1. amorphous InGaZnO4 (cooled at 3 K/ps), O atom (bonded to 1 In, 1 Ga and 1 Zn at 1.84 to 2.16 Å), defect-free, quenched sample 6: r2SCAN meta-GGA (remark: such values missed their lab check; a learned potential made the glass) ¹⁷O quadrupolar coupling constant C_Q 5.40 MHz, electric field gradient asymmetry parameter 0.81
2. fluorine interstitial close to the amorphous Al<sub>2</sub>O<sub>3</sub>/amorphous InGaZn<sub>4</sub>O<sub>7</sub> interface, in amorphous Al<sub>2</sub>O<sub>3</sub>, 0.1 Å away from interface 1, relaxed coordination 1 × Al + 1 × Zn in charge state +1 and 2 × Al in charge state -1: r2SCAN meta-GGA (remark: one site in one model; one charge is only metastable; the glass itself may hold the carrier; includes a wider rearrangement of the stack; involves a charge at which the stack's own anions bond to each other; the defect moves or rebonds away from this site; not converged with the cell's size; the same calculation in HSE06 missed its lab check) thermodynamic transition level ε(+1/0) relative to the valence band maximum of amorphous InGaZn<sub>4</sub>O<sub>7</sub> -0.34 eV, thermodynamic transition level ε(+1/-1) relative to the valence band maximum of amorphous InGaZn<sub>4</sub>O<sub>7</sub> -0.13 eV
3. (100) face of silicon in the 2×1 reconstruction, with each dimer passivated by one NH<sub>2</sub> and one H and NH<sub>2</sub> confined to one side of the row, etch step (*Si)2(*SiH)Si(NH2) + HF(g) + HF(g) → (*Si)2(*SiH)SiF + HF(g) + NH3(g) (HF replacing NH2, with a second HF as the proton's relay), A<sub>cell</sub> = 1.18 nm²: HSE06-D3(BJ)//r2SCAN+rVV10 with a ωB97M-V cluster correction (remark: r2SCAN+rVV10 missed its lab check on barriers; a higher saddle may lie on the way; the saddle covers only a later part of the step) energy barrier from the adsorbed reactants to the transition state 0.36 eV, ΔE<sub>TS</sub> vs. isolated reactants -1.16 eV, overall energy barrier (largest increase from any state to a subsequent one, including desorption) 0.71 eV
4. clean (001)-oriented monoclinic HfO<sub>2</sub> surface, surface Hf atom (bonded to 6 O, and to F of the adsorbate; 1.0 Å below the adsorbate-free surface's top heavy atom; one of 2 alike) beside intact adsorbed MoF6, adsorbed at a surface density of 0.95 × 10¹⁴ per cm²: r2SCAN ΔSCF on r2SCAN+rVV10 geometries (remark: its lab check passed, but had no case like this; the surface is metastable, as it has a lower form; partly dissociated, with a bond stretched by over 18%; its calibration, in a metal, may not carry over; at best metastable, as a reacted form is lower; a bond of the surface opens; less sure for a transition metal in a compound) Hf 4f7/2 binding energy (referenced to the vacuum level of the adsorbate-free surface, calibrated to one measured line) 22.10 eV